With r²SCAN, we obtain for HfTiTe4 in Cmmm a crystal density of 6.668 g/cm3, a mean nearest-neighbor separation of 2.766 angstrom, a lattice constant a of 9.601 angstrom, a unit-cell parameter b of 9.709 angstrom, a cell length c of 3.937 angstrom and a ⟨d_NN⟩ (Te site, 3-fold coordination) of 2.805 angstrom.
Calculations on cubic TaYCaBaO₆ in F4̄3m with GGA-PBE yield a crystal density of 6.014 g/cm3, a mean nearest-neighbor separation of 2.218 angstrom, a lattice constant a of 8.434 angstrom and a ⟨d_NN⟩ (Ta site, 6-fold coordination) of 1.999 angstrom.
With GGA-PBEsol, we obtain for trigonal Ca₂BaF₆ in P3̄m1 (P3̄m1 ordering, 17% unlike pairs) a crystal density of 3.984 g/cm3, a mean nearest-neighbor separation of 2.364 angstrom, a lattice constant a of 4.036 angstrom and a cell length c of 19.58 angstrom.
Calculations on orthorhombic SnSi₂O₆ in C222 with GGA-PBE yield a crystal density of 2.999 g/cm3, a mean nearest-neighbor separation of 1.669 angstrom, a lattice constant a of 5.264 angstrom, a unit-cell parameter b of 9.620 angstrom, a cell length c of 5.923 angstrom and a ⟨d_NN⟩ (Sn site, 4-fold coordination) of 1.938 angstrom.
With GGA-PBEsol, we obtain for Ca2ZrTiO6 in Amm2 a crystal density of 4.031 g/cm3, a mean nearest-neighbor separation of 1.983 angstrom, a lattice constant a of 7.830 angstrom, a unit-cell parameter b of 5.627 angstrom, a cell length c of 5.895 angstrom and a ⟨d_NN⟩ (Ca site, 5-fold coordination) of 2.469 angstrom.
With GGA-PBE, we obtain for rhombohedral AlYSc₂O₆ in R3 a crystal density of 4.366 g/cm3, a mean nearest-neighbor separation of 2.008 angstrom, a lattice constant a of 5.358 angstrom, a cell length c of 13.85 angstrom and a ⟨d_NN⟩ (Y site, 6-fold coordination) of 2.308 angstrom.
Calculations on cubic InTlK₂ in F4̄3m with GGA-PBE yield a crystal density of 4.779 g/cm3, a mean nearest-neighbor separation of 3.553 angstrom, a lattice constant a of 8.205 angstrom and a ⟨d_NN⟩ (K site, 8-fold coordination) of 3.553 angstrom.
Calculations on Ti2Pd3AlCl2 in I-4m2 with PBE+D3(BJ) yield a crystal density of 5.813 g/cm3, a mean nearest-neighbor separation of 2.477 angstrom, a lattice constant a of 3.377 angstrom, a cell length c of 25.70 angstrom and a ⟨d_NN⟩ (Cl site, 4-fold coordination) of 2.898 angstrom.
Measurements on SrS (Fm-3m) find a density of 3.7 g/cm³ (cubic, 288 K) and a = 6.02 Å (298 K). Calculations on rock-salt SrS in Fm-3m with GGA-PBEsol yield a crystal density of 3.722 g/cm3, a mean nearest-neighbor separation of 2.989 angstrom, a lattice constant a of 5.978 angstrom and a ⟨d_NN⟩ (S site, 6-fold coordination) of 2.989 angstrom.
Calculations on monoclinic Sb₂Ga₂P₃As in Pm with GGA-PBEsol yield a crystal density of 4.437 g/cm3, a mean nearest-neighbor separation of 2.411 angstrom, a lattice constant a of 6.250 angstrom, a unit-cell parameter b of 3.816 angstrom, a cell length c of 8.715 angstrom and an angle β between the conventional lattice vectors a and c of 97.44 deg.
With r²SCAN, we obtain for orthorhombic Nb₂CN in Imma a crystal density of 7.963 g/cm3, a mean nearest-neighbor separation of 2.187 angstrom, a lattice constant a of 6.305 angstrom, a unit-cell parameter b of 8.912 angstrom and a cell length c of 6.289 angstrom.
Experimentally, Si (P63/mmc) has a = 3.8, c = 6.28 Å (δ, hP4, metastable, decompressed from β-Si). Experimentally, Si (Fd-3m) has a density of 2329 kg/m³ (293 K). Calculations on hexagonal diamond Si in P63/mmc with GGA-PBEsol yield a crystal density of 2.330 g/cm3, a mean nearest-neighbor separation of 2.347 angstrom, a lattice constant a of 3.825 angstrom, a cell length c of 6.321 angstrom and a ⟨d_NN⟩ (Si site, 4-fold coordination) of 2.351 angstrom.
With GGA-PBE, we obtain for orthorhombic Au₂SiP₂ in Cmcm a crystal density of 8.058 g/cm3, a mean nearest-neighbor separation of 2.309 angstrom, a lattice constant a of 3.152 angstrom, a unit-cell parameter b of 11.29 angstrom, a cell length c of 11.21 angstrom and a ⟨d_NN⟩ (Si site, 9-fold coordination) of 3.197 angstrom.
In experiments on SnPbS2 (teallite, Pnma), the density is 6.5 g/cm³ (298 K, X-ray cell volume). Calculations on tetragonal SnPbS₂ in P4mm with rev-vdW-DF2 yield a crystal density of 6.368 g/cm3, a mean nearest-neighbor separation of 2.776 angstrom, a lattice constant a of 5.003 angstrom, a cell length c of 4.064 angstrom and a ⟨d_NN⟩ (S site, 4-fold coordination) of 2.804 angstrom.
With GGA-PBEsol, we obtain for cubic strontium hydride fluoride in F4̄3m ((001) in-plane biaxial strain of +1.5%) a crystal density of 3.645 g/cm3, a mean nearest-neighbor separation of 2.516 angstrom, a shortest Sr nearest-neighbour distance of 2.516 angstrom, a longest Sr bond length in the first coordination shell of 2.516 angstrom and a strain component in the direction normal to (001) of -1.005 %.
With GGA-PBE, we obtain for GaSc2AlN4 in P2/m a crystal density of 4.876 g/cm3, a mean nearest-neighbor separation of 2.145 angstrom, a lattice constant a of 5.277 angstrom, a unit-cell parameter b of 3.099 angstrom, a cell length c of 5.373 angstrom and an angle β between the conventional lattice vectors a and c of 109.9 deg.
Calculations on orthorhombic SnGe₂O₆ in C222 with GGA-PBEsol yield a crystal density of 3.628 g/cm3, a lattice constant a of 5.493 angstrom, a unit-cell parameter b of 9.794 angstrom and a cell length c of 6.126 angstrom.
With GGA-PBEsol, we obtain for CuAl2-type iron distannide (spins antiparallel between neighbouring (100) planes) a crystal density of 8.938 g/cm3 and a mean nearest-neighbor separation of 2.708 angstrom.
Calculations on tetragonal PbSnSr₆O₂ in P4/mmm (P4/mmm ordering, 67% unlike pairs) with GGA-PBE yield a crystal density of 5.266 g/cm3 and a mean nearest-neighbor separation of 2.806 angstrom.
In experiments on CO2 (cubic, Pa-3), the density is 1.56 g/cm³ (194 K). With GGA-PBEsol, we obtain for hexagonal carbon dioxide in P6₄22 a crystal density of 3.020 g/cm3, a mean nearest-neighbor separation of 1.388 angstrom, a lattice constant a of 4.253 angstrom, a cell length c of 4.635 angstrom and a ⟨d_NN⟩ (C site, 4-fold coordination) of 1.388 angstrom.
Calculations on orthorhombic AuS₂ in Fmmm with r2SCAN+rVV10 yield a crystal density of 6.535 g/cm3, a mean nearest-neighbor separation of 2.332 angstrom, a lattice constant a of 3.549 angstrom, a cell length c of 10.91 angstrom and a ⟨d_NN⟩ (S site, 2-fold coordination) of 2.332 angstrom.
Calculations on Cs2AuInBr6 in Fm-3m with GGA-PBE yield a crystal density of 5.012 g/cm3, a mean nearest-neighbor separation of 3.016 angstrom and a lattice constant a of 11.19 angstrom.
Measurements on Mo (Im-3m) find a density of 10.22 g/cm³ (bcc, 293 K) and a = 3.15 Å. Calculations on Mo in Im-3m with GGA-PBEsol yield a crystal density of 10.39 g/cm3, a mean nearest-neighbor separation of 2.711 angstrom, a lattice constant a of 3.130 angstrom and a ⟨d_NN⟩ (Mo site, 8-fold coordination) of 2.711 angstrom.
Calculations on TaSiC2 in P3m1 (P3m1 order with 38% unlike pairs) with GGA-PBE yield a crystal density of 7.776 g/cm3, a mean nearest-neighbor separation of 1.971 angstrom, a lattice constant a of 3.231 angstrom and a cell length c of 22.02 angstrom.
Calculations on hexagonal In₂BaP₂ in P6₃/mmc with GGA-PBEsol yield a crystal density of 5.231 g/cm3, a mean nearest-neighbor separation of 2.744 angstrom, a lattice constant a of 4.162 angstrom, a cell length c of 18.16 angstrom and a ⟨d_NN⟩ (Ba site, 6-fold coordination) of 3.168 angstrom.
With r²SCAN, we obtain for hexagonal SbPbS₂ in P6₃/mmc a crystal density of 5.965 g/cm3, a mean nearest-neighbor separation of 2.765 angstrom, a lattice constant a of 3.735 angstrom, a cell length c of 18.12 angstrom and a ⟨d_NN⟩ (Sb site, 6-fold coordination) of 2.740 angstrom.
With LDA, we obtain for orthorhombic Hf₂CaSrO₆ in Imm2 a crystal density of 7.578 g/cm3, a mean nearest-neighbor separation of 2.113 angstrom, a lattice constant a of 5.677 angstrom, a unit-cell parameter b of 7.925 angstrom, a cell length c of 5.656 angstrom and a ⟨d_NN⟩ (Hf site, 6-fold coordination) of 2.054 angstrom.
Experimentally, BeO (P63mc) has a density of 3 g/cm³ (fiber). With GGA-PBEsol, we obtain for BeO in Fm-3m a crystal density of 3.494 g/cm3, a mean nearest-neighbor separation of 1.811 angstrom, a lattice constant a of 3.623 angstrom and a minimum pair distance r_min around Be sites of 1.811 angstrom.
Calculations on tetragonal NbAlBa₃O₇ in I4mm with GGA-PBEsol yield a crystal density of 6.174 g/cm3, a mean nearest-neighbor separation of 2.131 angstrom, a lattice constant a of 3.980 angstrom, a cell length c of 21.87 angstrom and a mean radius of the first coordination shell around the barium site of 2.768 angstrom.
With GGA-PBE, we obtain for monoclinic Ga₂InSb₃ in Cm a crystal density of 5.333 g/cm3, a mean nearest-neighbor separation of 2.720 angstrom, a lattice constant a of 16.70 angstrom, a unit-cell parameter b of 4.485 angstrom, a cell length c of 10.71 angstrom and an angle β between the conventional lattice vectors a and c of 105.9 deg.
Calculations on tetragonal AgScRb₂Br₆ in P4/mmm (P4/mmm ordering, 33% unlike pairs) with GGA-PBE yield a crystal density of 3.843 g/cm3 and a mean nearest-neighbor separation of 2.863 angstrom.
As measured, unstrained W2Zr (Cu2Mg type, Fd-3m) has a density of 14.31 g/cm³. With GGA-PBE, we obtain for C15 W₂Zr ((001) in-plane biaxial strain of -2.4%) a crystal density of 13.91 g/cm3, a mean nearest-neighbor separation of 2.798 angstrom, a shortest W nearest-neighbour distance of 2.642 angstrom, a longest W bond length in the first coordination shell of 2.709 angstrom and a strain component in the direction normal to (001) of 2.551 %.